Computed values

amorphous SiO2 with an OH coverage of 4.1 nm⁻², etch step (*O)SiF3 + H2O(g) → *OH + SiF3(OH)(g) (H2O breaking the last Si-O back bond; once the site has reacted with 2 HF), initial bond lengths at one Si site: Si–F 1.56, 1.57, 1.57 Å, Si–O 1.60 Å, cell area 1.45 nm² by r²SCAN+rVV10 (remark: one patch of a glass that a learned potential made; one site of one small amorphous model; the surface is metastable, as it has a lower form) -> equilibrium length of the newly formed O-H bond in the optimized product structure 0.97 Å